Within rev-vdW-DF2, bond scission in Ta(NH)F3* to give TaF3* and NH* on the N-terminated ε-TaN(10-11) slab (remark: this method puts whole depositions too far uphill) is found to have a reaction energy (each species adsorbed separately) of 0.17 eV. Within optB88-vdW//r2SCAN+rVV10, the reaction [CH3O3S]* + MoCl5 → Cl* + [CH3O3S]MoCl4 at a full inhibitor layer of methanesulfonic acid (bound by MeSO3H + OH* → CH3SO3* + H2O; 3.4 per nm²) on amorphous SiO2 with 4.1 OH per nm² (1.45 nm² cell) (remark: not checked against measurements; one patch of a glass that a learned potential made; the slab has a lower form) is found to have a reaction energy (from the separated reactants to the adsorbed products) of -0.60 eV and a reaction energy (from the separated reactants to the separated products) of 0.40 eV. Within DFT-r2SCAN, Ru migration by the interstitial mechanism in monoclinic ZrO2 [P21/c] (path: the lowest for long-range travel along one line, charge +4) (remark: a rival form or path lies close; not checked against measurements) is found to have a migration volume (positive if pressure raises the barrier) of 5.7 Å³. The removal of one surface atom as H2O(g) on HCl-treated amorphous InGaZnO4 (bare before treatment, 7.7 HCl/nm² adsorbed) (1.16 nm² cell) was studied in RPBE//r2SCAN+rVV10 (remark: not checked against measurements; a rebuilt layer, which a real surface needn't reach; an upper bound; one patch of a glass that a learned potential made), where its removal energy (at the easiest site found, with any ligands taken from the surface) equals 0.78 eV. the reaction TaBr2* + H* → TaBr* + HBr* on Si-terminated TaSi2(10-12) was studied in RPBE//rev-vdW-DF2 (remark: this method puts whole depositions too far uphill), where its reaction energy (each species adsorbed separately) equals 1.12 eV. Hydrogen in an interstitial position in Si2 Zr1 [Cmcm, orthorhombic] (most stable site, H next to 2 Si and 2 Zr) was studied in DFT-r2SCAN, where its vibrational energy ħω of H in the fixed host (lowest of three modes) equals 62 meV, its vibrational energy ħω of H in the fixed host (middle of three modes) equals 149 meV and its vibrational energy ħω of H in the fixed host (highest of three modes) equals 173 meV. Within DFT-PBEsol, B-steps, running along a close-packed direction with triangular microfacets, on the (111) surface of Co1 Si2 (fluorite structure, unreconstructed, terrace ending in a whole Si-Co-Si layer, one layer high, from the vicinal (221) surface with terraces 10.8 Å wide, second lowest-energy edge termination in PBEsol at midway chemical potentials, whose least coordinated atom is Si with 4 neighbours, with 1 more Si atom per period than the crystal and its terraces would have) is found to have a lowering of the step energy by relaxation (per period) of 47 meV, a number of missing neighbours per period (within 2.76 Å, beyond the terraces') of 3.33, a step period of 3.76 Å and a step height of 3.07 Å. the gas-phase dissociative ionization e⁻ + SiH(NMe2)2 → Si(NMe2)2 + H⁺ + 2 e⁻ was studied in CCSD(T)//ωB97X-D3(BJ) (remark: not checked against measurements), where its thermochemical threshold energy at 0 K equals 15.42 eV. Within HSE06 ΔSCF on r2SCAN+rVV10 geometries, a surface Hf atom (bonded to 7 O, and to F of the adsorbate; 1.9 Å below the adsorbate-free surface's top heavy atom) beside intact adsorbed MoF6 on HfO2(-111) (monoclinic, hydroxylated, 2.3 terminal OH nm⁻² + 2.3 bridging OH nm⁻²) (coverage 0.76 per nm²) (remark: its lab check passed, but had no case like this; partly dissociated, with a bond stretched by over 18%; its calibration, in a metal, may not carry over; less sure for a transition metal in a compound) is found to have a core-level Hf 4f7/2 binding energy (from the vacuum level of the adsorbate-free surface, calibrated to one measured line) of 21.75 eV. A Hf atom (in C4H12HfN2; bonded to 2 N, and to 3 N of the surface) of the adsorbed product of the step N-H* + N-Hf(NMe2)3* → (N)2Hf(NMe2)2* + HNMe2 (earlier: Hf(NMe2)4 binds at N-H and loses NMe2 as HNMe2) on β-Si3N4(0001) surface with 6.0 NH2 and 6.0 NH groups per nm² (coverage 0.67 per nm²) was studied in r2SCAN on r2SCAN+rVV10 geometries (remark: the product may have lower forms), where its Bader charge of Hf (ground state) equals 2.36 e, its Bader charge of Hf (with the core hole, counting its charge) equals 2.37 e and its adsorbate's gain of Bader electrons with the core hole (which overstates the charge transfer) equals 0.51. the Si-terminated C54-TiSi2(111) surface with one Si atom at 4.4 Å depth replaced by Al (axes a < b < c) was studied in rev-vdW-DF2 (remark: this method missed its lab check on pure metals; the clean surface is partly reconstructed), where its substitution energy (Al taken from solid Al, Si returned to solid Si) equals 0.31 eV. Within PBEsol on HSE06 geometries, substitutional carbon adjacent to carbon in an interstitial position in Si (charge 0, spin 1, about D2d symmetry) (remark: such values missed their lab check; not corrected for spin contamination) is found to have a zero-field splitting D (spin-spin part only) of -256 MHz and a size of the zero-field splitting E (spin-spin part only) of 0.00 MHz. the gas-phase silylation Ir(acac)(CO)2 + SiH2Cl2 → Ir(SiHCl2)(CO)2 + Hacac (Hacac: acetylacetone (enol), acac: acetylacetonate) was studied in PW6B95-D3(BJ)//ωB97X-D3(BJ) (remark: not checked against measurements), where its transition-state enthalpy at 298 K (relative to the separated reactants, singlet path, step 1 of 2) equals 50.3 kJ/mol. MoCl5 adsorbed on a full inhibitor layer of 3-hexyne (bound by hexyne + H* → C6H11*; 2.7 per nm²), less one molecule per cell, on amorphous TiO2 with 4.1×10¹⁴ OH/cm² (1.46 nm² cell, gas at 10 Pa) was studied in transition-state theory on r2SCAN+rVV10 (remark: not checked against measurements; one patch of a glass that a learned potential made; with estimated vibrations), where its log10 of the equilibrium fractional coverage by the intact molecule, ignoring reactions (400 °C) equals -2.2. The reaction SiH4(g) + Cl* → SiH3* + HCl(g) (exchange with a surface group; the two bonds swap partners) at a surface Ge atom on Ge(111)-Cl surface (1.25 nm² cell) was studied in transition-state theory on rev-vdW-DF2//r2SCAN+rVV10 (remark: not checked against measurements), where its log10 of the rate of crossing the barrier in s⁻¹ (from the gas at 1 Torr, per free site, 300 °C) equals -16.5, its log10 of the rate of crossing the barrier in s⁻¹ (from the gas at 1 Torr, per free site, 400 °C) equals -13.6 and its log10 of the rate of crossing the barrier in s⁻¹ (from the gas at 1 Torr, per free site, 500 °C) equals -11.4. Fe on Ga's site next to interstitial H in β-Ga2O3 [C2/m] (charge +1, spin 5/2, on the Ga site with 6 O at a mean 2.00 Å, about Cs symmetry, nucleus: O with 3 Ga at 1.87 to 2.10 Å and 1 Fe at 1.97 Å, 1.97 Å from the atom with the most spin) was studied in DD-PBE0 on HSE06 geometries, where its isotropic ¹⁷O hyperfine coupling a equals -11.7 MHz, its axial ¹⁷O hyperfine coupling b (A∥ = a + 2b) equals -3.49 MHz, its quadrupole coupling eQVzz/h of ¹⁷O equals -2.45 MHz and its net spin on the atom (in its Voronoi cell) equals 0.123 electrons. Silicon-site ruthenium in zinc-blende GeSi (ordered model, neutral) was studied in PBEsol (partly with r2SCAN force constants) + T-matrix and Boltzmann transport (remark: the same calculation in r2SCAN missed its lab check; from a small supercell, whose images affect the defect strongly; the real, disordered material conducts heat much less well), where its lattice thermal conductivity at 300 K (1e17 defects/cm³) equals 108 W/(m K), its lattice thermal conductivity at 300 K (1e18 defects/cm³) equals 104 W/(m K), its lattice thermal conductivity at 300 K (1e19 defects/cm³) equals 85.0 W/(m K), its lattice thermal conductivity at 300 K (1e20 defects/cm³) equals 48.1 W/(m K) and its lattice thermal conductivity at 300 K (1e21 defects/cm³) equals 19.6 W/(m K). Within LDA on r2SCAN geometries, the I2-type BSF on (0001) in O1 Zn1 [P6_3mc, hexagonal] (under 3% compressive strain along the plane's normal, counting the work against that constant stress) (remark: not checked against measurements) is found to have a fault energy of 64.2 mJ/m². the fcc Cu(111) / 3 O atoms per nm² / fcc Cu(111) junction (listed from the bottom up, close-packed rows parallel, the two leads twinned) was studied in DFT-r2SCAN (remark: an idealized interface), where its mean Bader charge of the interlayer's O atoms equals -1.09 e and its shortest O-Cu distance equals 1.93 Å. bilayer MoS2 (0° twist, sliding from AbA BcB to AbA CaC) (at -2% biaxial strain, sites lettered from the bottom, anions in capitals) was studied in DFT (LDA) (remark: not checked against measurements), where its energy of a shear domain wall (Frenkel-Kontorova model) equals 1.135 eV/nm, its energy of a tensile domain wall (Frenkel-Kontorova model) equals 1.815 eV/nm and its width of a tensile domain wall (Frenkel-Kontorova model) equals 6.14 nm. W [Im-3m] (in shear on (123) along [11-1], other stresses relaxed) was studied in DFT-r2SCAN, where its strain energy (at 1.4% shear strain) equals 1.7 meV/atom, its strain energy (at 3.5% shear strain) equals 10.4 meV/atom, its strain energy (at 7% shear strain) equals 40.5 meV/atom, its strain energy (at 10.5% shear strain) equals 87.7 meV/atom, its strain energy (at 14% shear strain) equals 147.3 meV/atom and its strain energy (at 17.5% shear strain) equals 214.4 meV/atom. Within RPBE on rescaled rev-vdW-DF2 geometries, Si in place of one Al atom in the top plane of the Al-terminated γ-TiAl(110) surface (indices of the four-atom cell) (remark: the same calculation in rev-vdW-DF2 missed its lab check on pure metals) is found to have a substitution energy (Si taken from solid Si, Al returned to solid Al) of -0.41 eV and a segregation energy (from the like site 5.5 Å deep, negative if this site is favored) of -0.12 eV. Within B2GP-PLYP-D3(BJ)//ωB97X-D3(BJ), the gas-phase ion-pair formation e⁻ + Mo(CO)2(PH3) → Mo(CO)(PH3)⁻ (rearranged) + CO⁺ + e⁻ (remark: not checked against measurements) is found to have a thermochemical threshold energy at 0 K of 14.59 eV. Within r2SCAN-D4//ωB97X-D3(BJ), the gas-phase dissociative electron attachment e⁻ + HfCp2Me → HfCpMe⁻ + Cp (remark: not checked against measurements) is found to have a thermochemical threshold energy at 0 K of 4.18 eV. gaseous C2F4 (name: tetrafluoroethylene) was studied in binary-encounter-Bethe (BEB) theory on Hartree-Fock orbitals with an ωB97M-V threshold (remark: not checked against measurements), where its total electron-impact ionization cross section at 12 eV equals 0.141 Å², its total electron-impact ionization cross section at 15 eV equals 0.393 Å², its total electron-impact ionization cross section at 20 eV equals 0.802 Å², its total electron-impact ionization cross section at 30 eV equals 2.57 Å², its total electron-impact ionization cross section at 50 eV equals 4.94 Å² and its total electron-impact ionization cross section at 70 eV equals 6.03 Å². the gas-phase reaction Si(vinyl)Cl3 → SiCl3 + vinyl was studied in a collision-limit estimate on PBE0-D3(BJ) (remark: not checked against measurements), where its log10 of an upper bound on the high-pressure rate constant in s⁻¹ (200 °C) equals -25.2, its log10 of an upper bound on the high-pressure rate constant in s⁻¹ (300 °C) equals -17.5 and its log10 of an upper bound on the high-pressure rate constant in s⁻¹ (400 °C) equals -12.0. Within ωB97M-V/SMD//B3LYP-D4 with no outer waters, [Mg(NH2OH)(OH)(H2O)4]+ in aqueous media (octahedral, singlet, ligand bound by 1 amine N, protonated at O on N; ligand, in any protonation state: hydroxylamine) is found to have a Wiberg bond order from Mg to the ligand's amine N of 0.10, a Wiberg bond order from Mg to hydroxide of 0.13, a lowest Wiberg bond order from Mg to water of 0.08 and a highest Wiberg bond order from Mg to water of 0.09. the breaking of the Ge-Si bond in a cluster model of SiGe, GeH(GeH3)(SiH3)-SiH3, on reaction with OH⁻ in the aqueous phase (3 further explicit waters, etchant at 1 mol/L, direct path with no adduct) was studied in ωB97M-V/SMD//B3LYP-D4 (remark: this method missed its lab check; no saddle was found, so a constrained structure stands in for it), where its electronic energy of the first transition state relative to the separated reactants (Ge-O forms, Ge-Si breaks and H transfer) equals 64.9 kJ/mol. Within r2SCAN + dilute-defect thermodynamics, Al3 Ru2 [I4/mmm, tetragonal] (0.2 at.% excess Ru) (remark: this method missed its lab check on diffusion in compounds; a lower path may exist; uses lower magnetic states in which it wasn't relaxed) is found to have an effective activation energy at 300 °C of diffusion by the Ru interstitial, formation plus migration (in the basal plane) of 5.54 eV. An O atom (neighbours Ga at 1.80 Å (which has 4 O), Zn at 1.90 Å (4 O), Zn at 2.13 Å (5 O)) in amorphous multicomponent oxide with In, Ga and Zn cations in a mole ratio of 1:3:6 (defect-free, quenched sample 2, 1 eV broadening, energy scale calibrated to ZnO's measured peak) was studied in r2SCAN with a full core hole (remark: not checked against measurements; a learned potential made the glass), where its peak cross-section of the O K-edge absorption (1st of 3 peaks) equals 0.89 Mb, its peak cross-section of the O K-edge absorption (2nd of 3 peaks) equals 0.91 Mb and its peak cross-section of the O K-edge absorption (3rd of 3 peaks) equals 0.34 Mb. Within harmonic transition-state theory on RPBE//rev-vdW-DF2, the decomposition of surface-bound SiHF to surface-bound SiH and fluorine adatom on Mo(111) is found to have a log10 of the forward rate constant in s⁻¹ (200 °C) of 11.4, a log10 of the forward rate constant in s⁻¹ (300 °C) of 11.6, a log10 of the forward rate constant in s⁻¹ (400 °C) of 11.8 and a log10 of the backward rate constant in s⁻¹ (300 °C, per site at unit coverages) of 6.7. An H atom (of a hydroxyl; nearest O at 0.976 and 2.07 Å; its O has In at 2.14 Å (which has 5 O), In at 2.35 Å (6 O), In at 2.41 Å (6 O)) at interstitial H (charge -1; as a hydroxyl; nearest metals In at 2.4 Å, In at 2.6 Å, Zn at 2.6 Å, In at 2.6 Å and In at 3.3 Å) in amorphous multicomponent oxide with In, Ga and Zn cations in a mole ratio of 2:1:1 was studied in DFT-r2SCAN (remark: such values missed their lab check, which had only other elements; a learned potential made the glass; it may ionize in a larger cell; metals trap two of the electrons, and in HSE06 such forms are almost never as stable as charge +1), where its quadrupole coupling C_Q of ²H equals 0.264 MHz and its field-gradient asymmetry η equals 0.01.